DFT results

monoclinic Bi4ZnMgSr2 in C2, #5, neutral zinc on the magnesium site (ZnMg), calculated in a cell of 32 atoms; DFT-r2SCAN; mean radial shift ⟨Δr⟩ of the defect's first neighbours (negative if inward): -0.022 Å; displacement d_max of the most displaced host atom: 0.061 Å
Ti3TaW4 in Cmm2, (100) surface, 7.9 Å film; DFT-PBEsol; γ_surf: 3.01 J/m2
monoclinic CuP4 in P2_1/c, #14, (010) surface plane, t_film = 9.7 Å; DFT-PBEsol (remark: doubtful); density of electronic states g(E) within roughly 0.2 eV on either side of the Fermi level: 0.339 states/eV per atom
Y6Sb5Se in C2/m, (010) surface, 12.8 Å film; DFT-HSE06; workfunction: 3.85 eV
tetragonal CoLaGe3 in I4mm, #107, substitutional indium on the germanium site (InGe) (5-fold site), 1 out of 15; SG4 (remark: doubtful: it includes the strain energy of another functional's geometry); substitution energy: 0.97 eV
hexagonal InRuZr6Si in P-6, #174; PET-MAD-S 1.6 (machine-learned potential); shear sound speed (polycrystalline): 2.483 km s⁻¹; Debye temperature ΘD from the average sound velocity: 299.2 K
LiScNiSi in F-43m, neutral Ni vacancy, 32-atom cell; DFT-HSE06; calculated widest DOS gap near the Fermi level EF: 0.496 eV; calculated energy of the lowest unoccupied state relative to the highest occupied state: 0.496 eV
tetragonal TiCuGe in I4/mmm, #139, substitutional gallium on the germanium site (GaGe), 1 out of 18; SG4 (remark: doubtful: it includes the strain energy of another functional's geometry); substitution energy: 0.64 eV
monoclinic NiRu5Nb4 in C2/m, #12, (100) surface plane, t_film = 13.4 Å; DFT (LDA); density of electronic states g(E) within roughly 0.2 eV on either side of the Fermi level: 0.775 states/eV per atom
cubic AlIrTcTa in F-43m, #216, (110) surface plane, t_film = 10.9 Å; DFT-HSE06 (remark: doubtful: it includes the strain energy of another functional's geometry); γ_surf: 3.16 J/m2
WMoS2Te2 in P-3m1, Br substituting for Te (site 2 of 2), 6.25% Br; DFT-HSE06 (remark: doubtful); cell spin magnetic moment: 0.500 μ_B; maximum spin magnetic moment on a single atom: 0.134 μ_B
Cd4PdPtCu6 in R-3m; DFT-r2SCAN; ΔEf: -0.13 eV atom⁻¹